First-principles data

gaseous YEt2(OH), name: diethyl(hydroxo)yttrium / ωB97X-D3(BJ) / distance from the yttrium centre to a ligand carbon atom: 2.337 Å / Y–O distance: 2.029 Å / carbon–yttrium–carbon angle: 116 deg / θ_C-Y-O: 120 deg
intermediate of the gas-phase ligand exchange YCp3 + AlH3 → YHCp2 + AlH2Cp, singlet state, old and new bonds both present / ωB97X-D3(BJ) / Y–C distance (bond broken in the reaction): 2.64 Å / MBO of the Y–C bond that breaks in the reaction: 0.66 / Al–H distance (bond broken in the reaction): 1.64 Å / MBO of the Al–H bond that breaks in the reaction: 0.54 / r(Y–H) for the bond made in the reaction: 2.10 Å / Y-H MBO (bond formed on reaction): 0.40